Computed values

We ran RPBE//rev-vdW-DF2 on the elementary step CH3N(CH2)NH2* + * → CH2N(CH2)NH2* + H* on Cu(111) (remark: not checked against measurements) and found that its reaction energy with each species adsorbed separately is 0.54 eV.

We ran ωB97M-V//r2SCAN+rVV10 on the reaction Ru(tmm)(CO)3 → Ru(tmm)(CO)2* + CO (Ru(tmm)(CO)3 = tricarbonyl(trimethylenemethane)ruthenium) at a full inhibitor layer of butanethiol (bound by BuSH + OH* → C4H9S* + H2O; 3.0 per nm²) on hydroxylated m-ZrO2(-111) surface (4.5 bridging OH/nm²) (1.33 nm² of surface per supercell) (remark: not checked against measurements; a spectator ligand has slipped on or left its metal; the separated products may be too high) and found that its ΔE, separated reactants → separated products is 1.10 eV.

When the reaction [C5H13O2Si]* + Mo(PhEt)2 → [C5H13O2Si]Mo(PhEt)* + PhEt (Mo(PhEt)2 = bis(ethylbenzene)molybdenum) at a full inhibitor layer of trimethoxy(propyl)silane (bound by Si(nPr)(OMe)3 + H* → SiC5H13O2* + CH4O; 2.8 per nm²), less one molecule per cell, on amorphous SiO2 with 4.1×10¹⁴ OH/cm² (1.45 nm² of surface per supercell) is calculated with optB88-vdW//r2SCAN+rVV10 (remark: not checked against measurements; one patch of a glass that a learned potential made; the slab has a lower form), the ΔE, separated reactants → separated products is 1.70 eV.

When the reaction O2* → 2 O* on Rh(111) precovered with 2.0 CH2CHCH2 per nm² (1.01 nm² cell) is calculated with rev-vdW-DF2 (remark: not checked against measurements), the reaction energy with each species adsorbed separately is -2.67 eV.

When CCN(a) → CN(a) + C(a) on the Si-terminated (111) face of the C54 polymorph of TiSi2 is calculated with RPBE//rev-vdW-DF2 (remark: not checked against measurements; the surface itself rearranges), the reaction energy with each species adsorbed separately is 0.51 eV.

When the fragmentation of Si(CH3)2(OC(CH3)(CHC(CH3)(O))) adsorbed on Ir(111) into the surface species Si(CH3)2 and 2,4-pentanedionate (acac: acetylacetonate) is calculated with r2SCAN+rVV10//rev-vdW-DF2 (remark: not checked against measurements), the reaction energy with each species adsorbed separately is 0.22 eV.

We ran rev-vdW-DF2//r2SCAN+rVV10 on the reaction N-H* + N-Hf(NEtMe)3* → (N)2Hf(NEtMe)2* + HNEtMe (later ligand exchange; following N-H* + Hf(NEtMe)4 → N-Hf(NEtMe)3* + HNEtMe; the grafted Hf is bonded to one NH and one NH2 of the surface) on β-Si3N4 (0001) surface with NH2 and NH densities of 6.0 and 6.0 nm⁻², respectively (slab model with a 1.50 nm² lateral cell) (remark: not checked against measurements) and found that its reaction energy with products at infinite separation is 0.33 eV, its best-site reaction energy, products separated is 0.24 eV, its surface reaction energy excluding product desorption is 0.01 eV and its desorption energy of the gaseous product is 0.33 eV.

We ran rev-vdW-DF2 on the reaction AlH(hfac)* → Al(hfac)* + H* on Al-terminated θ-CuAl2(001) (hfac: hexafluoroacetylacetonate) (remark: this method puts whole depositions too far uphill) and found that its reaction energy with each species adsorbed separately is 0.73 eV.

When the reaction Ti(N(CH3)2)3(NH2)(Cp)* → Ti(N(CH3)2)3(Cp)* + NH2* on N/Ti-terminated TiN(100) is calculated with r2SCAN+rVV10//rev-vdW-DF2 (remark: this method puts whole depositions too far uphill), the reaction energy with each species adsorbed separately is 0.59 eV.

When the dissociation of adsorbed Al(N(CH3)2)(C2H5) into adsorbed Al(N(CH3)2) and C2H5 on Al-terminated Al3Ta(110) is calculated with r2SCAN+rVV10//rev-vdW-DF2 (remark: this method puts whole depositions too far uphill), the reaction energy with each species adsorbed separately is 0.96 eV.

When the reaction [C2H5O]* + Hf(MeCp)2Me(OMe) → Me* + [C2H5O]Hf(MeCp)2(OMe) (Hf(MeCp)2Me(OMe) = methoxo(methyl)bis(methylcyclopentadienyl)hafnium) at a full inhibitor layer of ethanol (bound by EtOH → C2H5O* + ½ H2; 6.7 per nm²) on clean W(110) (1.48 nm² of surface per supercell) is calculated with r2SCAN+rVV10 (remark: not checked against measurements), the energy of the adsorbed products relative to the separated reactants is -0.42 eV.

We ran optB88-vdW//rev-vdW-DF2 on the elementary step BH2I* + * → BHI* + H* on Mo(321) (remark: not checked against measurements) and found that its reaction energy with each species adsorbed separately is 0.10 eV.

When I atom transfer from adsorbed SiClI2 to the Si-terminated (112) surface of tetragonal WSi2, leaving SiClI* is calculated with RPBE//rev-vdW-DF2 (remark: not checked against measurements), the reaction energy with each species adsorbed separately is -0.40 eV.

When the reaction SiICH2CHCH2* → SiCH2CHCH2* + I* on Si-terminated CoSi2(111) is calculated with optB88-vdW//rev-vdW-DF2 (remark: not checked against measurements), the reaction energy with each species adsorbed separately is -0.16 eV.

When the etch step (*Si)SiF3 + *Ge-F → *Si + *Ge + SiF4(g) (SiF4 leaving, with a neighbour's F; once the site has reacted with 2 F2; Ge in place of one of the site's Si neighbours) on Si(100)-(2×1), with one F on each dimer atom (1.18 nm² cell) is calculated with r2SCAN+rVV10 (remark: not checked against measurements), the reaction energy excluding product desorption is -0.31 eV.

We ran rev-vdW-DF2 on the reaction RuO(cymene)* → Ru(cymene)* + O* on Ru(10-15) (cymene: p-cymene) (remark: this method puts whole depositions too far uphill; a bond is so stretched that an adsorbate may be little more than its pieces) and found that its reaction energy with each species adsorbed separately is -0.61 eV.

We ran r2SCAN+rVV10 on the reaction SnCl4 → SnCl3* + Cl* on Ge(100)-(2×1), with one H on each dimer atom (1.28 nm² cell) (remark: not checked against measurements) and found that its energy of the adsorbed products relative to the separated reactants is -0.79 eV.

We ran HSE06-D3(BJ)//r2SCAN+rVV10 on the reaction [C8H17S]* + MoCl5 → Cl* + [C8H17S]MoCl4 at a full inhibitor layer of 1-octanethiol (bound by OctSH + OH* → C8H17S* + H2O; 4.5 per nm²) on amorphous Al2O3 with 7.2×10¹⁴ OH/cm² (1.11 nm² of surface per supercell) (remark: not checked against measurements; one patch of a glass that a learned potential made; the separated products may be too high; the slab has a lower form) and found that its ΔE, separated reactants → separated products is -0.31 eV.

We ran optB88-vdW//rev-vdW-DF2 on the reaction CHCCHCO* → CCCHCO* + H* on Co(0001) (remark: not checked against measurements) and found that its reaction energy with each species adsorbed separately is 0.36 eV.

When the reaction H* + H* → H2(g) (recombinative desorption) at the two atoms of one dimer (Si-H and Sn-H) on otherwise clean silicon (001)-(2×1) surface (slab model with a 2.36 nm² lateral cell) is calculated with r2SCAN+rVV10 (remark: not checked against measurements; the surface rearranged as it relaxed), the reaction energy with products at infinite separation is 1.28 eV, the surface reaction energy excluding product desorption is 1.21 eV and the desorption energy of the gaseous product is 0.07 eV.

We ran r2SCAN+rVV10//rev-vdW-DF2 on the surface reaction SiH3I* → SiH2I* + H* on the Si-terminated IrSi(011) surface (axes b < a < c) (remark: not checked against measurements) and found that its reaction energy with each species adsorbed separately is -2.05 eV.

When the reaction ZnCl2* → ZnCl* + Cl* on Ni(111) is calculated with r2SCAN+rVV10//rev-vdW-DF2 (remark: this method puts whole depositions too far uphill), the reaction energy with each species adsorbed separately is -0.48 eV.

We ran RPBE//rev-vdW-DF2 on CH2CH* dissociation to C2H2* + H* over Si-terminated TiSi(210) (lattice constants b < c < a) (remark: not checked against measurements) and found that its reaction energy with each species adsorbed separately is 0.19 eV.

When the reaction Mo(HN(CH3)2)(N(CH3)2)N* → Mo(N(CH3)2)N* + HN(CH3)2* on Mo/N-terminated β-Mo2N(001) is calculated with r2SCAN+rVV10//rev-vdW-DF2 (remark: this method puts whole depositions too far uphill), the reaction energy with each species adsorbed separately is -0.09 eV.